## cubic SiC (3C, F-43m) with 3.12% of the silicon atoms replaced by aluminum (1.5×10²¹ cm⁻³), periodic array of neutral dopants, at the undoped r2SCAN lattice, no spin-orbit coupling
HSE06 on r2SCAN geometries results
remark: not checked against measurements
band velocity at EF normalised to the undoped value after correction for band folding by the dopant array: 0.96
unfolded spectral weight at the Fermi level: 87 %
aluminum admixture in the band at the Fermi energy: 2.8 %
host band weight on the substitution site before doping (at the Fermi surface): 0.9 %

## InGaZnO4 (space group R3m) doped with 1.4×10²¹ cm⁻³ Zr on 11.1% of the In sites, crystal with Ga and Zn in separate layers, periodic array of neutral dopants, at the undoped r2SCAN lattice, no spin-orbit coupling
TASK on r2SCAN geometries results
remark: not checked against measurements
band velocity at EF normalised to the undoped value after correction for band folding by the dopant array: 0.97
unfolded spectral weight at the Fermi level: 95 %
zirconium admixture in the band at the Fermi energy: 1.4 %
host band weight on the substitution site before doping (at the Fermi surface): 2.8 %

## heavily doped Ge (Fd-3m) with Bi substituting for 1.85% of the host atoms (8.1×10²⁰ cm⁻³), periodic array of neutral dopants, at the undoped r2SCAN lattice, no spin-orbit coupling, conduction band edge taken at L
HSE06 on r2SCAN geometries results
remark: not checked against measurements
band velocity at EF normalised to the undoped value after correction for band folding by the dopant array: 0.99
unfolded spectral weight at the Fermi level: 92 %
bismuth admixture in the band at the Fermi energy: 5.4 %
host band weight on the substitution site before doping (at the Fermi surface): 1.9 %

## heavily doped SiGe (F-43m) with 3.7% substitution of Si by Al ([Al] = 8.7×10²⁰ cm⁻³), ordered alloy, periodic array of neutral dopants, at the undoped r2SCAN lattice, no spin-orbit coupling
TASK on r2SCAN geometries results
remark: not checked against measurements
band velocity at EF normalised to the undoped value after correction for band folding by the dopant array: 0.98
unfolded spectral weight at the Fermi level: 92 %
aluminum admixture in the band at the Fermi energy: 3.0 %
host band weight on the substitution site before doping (at the Fermi surface): 1.5 %

## β-Ga2O3 (space group C2/m) doped with 1.6×10²¹ cm⁻³ Ce (4.17% substitution on the Ga sublattice), periodic array of neutral dopants, site beside 6 O, at the undoped r2SCAN lattice, site symmetry m, no spin-orbit coupling
LAK on r2SCAN geometries results
remark: not checked against measurements; dopant states pin the Fermi level, so the carrier count is an estimate
band velocity relative to the undoped band's (corrected for the array's band folding, conduction band, at the level that 0.5 electrons per dopant would reach): 0.99
spectral weight kept by the unfolded band (conduction band, at the level that 0.5 electrons per dopant would reach): 91 %
share of the band on Ce (conduction band, at the level that 0.5 electrons per dopant would reach): 1.7 %
share of the band on the replaced atom before doping (conduction band, at the level that 0.5 electrons per dopant would reach): 2.2 %

## SnO2:Mo (P42/mnm, 2.08% of Sn sites, [Mo] = 5.7×10²⁰ cm⁻³), periodic array of neutral dopants, at the undoped r2SCAN lattice, no spin-orbit coupling
LAK on r2SCAN geometries results
remark: not checked against measurements
CB group velocity divided by that of the pristine host, corrected for supercell folding and taken at the level one electron per impurity atom would reach: 0.98
unfolded CB spectral weight at EF assuming 1 e⁻ per dopant: 98 %
site-projected CB weight on Mo (at the filling level for 1 electron/dopant): 0.3 %
contribution of the replaced host atom to the conduction band before doping, at the Fermi level for one electron per dopant: 1.2 %

## 2H-phase MoSe2 (P63/mmc) with 2.08% As-for-Se substitution (dopant concentration 6.7×10²⁰ cm⁻³), bulk layered crystal, periodic array of neutral dopants, at the undoped r2SCAN+rVV10 lattice, no spin-orbit coupling
TASK on r2SCAN+rVV10 geometries results
remark: not checked against measurements
band velocity at EF normalised to the undoped value after correction for band folding by the dopant array: 0.96
unfolded spectral weight at the Fermi level: 77 %
arsenic admixture in the band at the Fermi energy: 3.8 %
host band weight on the substitution site before doping (at the Fermi surface): 0.5 %

## GaN (P63mc) with Sn on 6.25% of the Ga sites (2.7×10²¹ cm⁻³), periodic array of neutral dopants, at the undoped r2SCAN lattice, no spin-orbit coupling
LAK on r2SCAN geometries results
remark: not checked against measurements
band velocity at EF normalised to the undoped value after correction for band folding by the dopant array: 0.87
unfolded spectral weight at the Fermi level: 72 %
tin admixture in the band at the Fermi energy: 15 %
host band weight on the substitution site before doping (at the Fermi surface): 2.3 %

## Al-substituted 4H-SiC (P63mc, 6.25% of Si atoms replaced, dopant density 3.0×10²¹ cm⁻³), periodic array of neutral dopants, site beside 4 C (hexagonal), at the undoped r2SCAN lattice, site symmetry 3m, no spin-orbit coupling
HSE06 on r2SCAN geometries results
remark: not checked against measurements; another form is close in energy, and other methods may prefer it; the mass is rough, as the band is strongly mixed
band velocity at EF normalised to the undoped value after correction for band folding by the dopant array: 0.89

## heavily doped Ge (Fd-3m) with Si substituting for 0.781% of the host atoms (3.4×10²⁰ cm⁻³), periodic array of neutral dopants, at the undoped r2SCAN lattice, no spin-orbit coupling, conduction band edge taken at L
r2SCAN meta-GGA results
remark: not checked against measurements
CB group velocity divided by that of the pristine host, corrected for supercell folding and taken at the level one electron per impurity atom would reach: 1
unfolded CB spectral weight at EF assuming 1 e⁻ per dopant: 100 %
site-projected CB weight on Si (at the filling level for 1 electron/dopant): 0.6 %
contribution of the replaced host atom to the conduction band before doping, at the Fermi level for one electron per dopant: 0.8 %

## Ga-doped 3C-SiC (F-43m, 4.5×10²⁰ cm⁻³, 0.926% of C sites substituted), periodic array of neutral dopants, at the undoped r2SCAN lattice, no spin-orbit coupling
LAK on r2SCAN geometries results
remark: not checked against measurements
band velocity relative to the undoped band's (corrected for the array's band folding, valence band, at the level that one hole per dopant would reach): 0.96
spectral weight kept by the valence band after unfolding, at the nominal EF for one hole per dopant: 80 %
share of the band on Ga (valence band, at the level that one hole per dopant would reach): 0.4 %
share of the band on the replaced atom before doping (valence band, at the level that one hole per dopant would reach): 0.7 %

## InGaZnO4 (R3m) with [Ca_Zn] = 7.7×10²⁰ cm⁻³ (6.25% of all Zn sites), crystal with Ga and Zn in separate layers, periodic array of neutral dopants, at the undoped r2SCAN lattice, no spin-orbit coupling
LAK on r2SCAN geometries results
remark: not checked against measurements
CB group velocity divided by that of the pristine host, corrected for supercell folding and taken at the level one electron per impurity atom would reach: 0.99
unfolded CB spectral weight at EF assuming 1 e⁻ per dopant: 99 %
site-projected CB weight on Ca (at the filling level for 1 electron/dopant): 0.2 %
contribution of the replaced host atom to the conduction band before doping, at the Fermi level for one electron per dopant: 0.5 %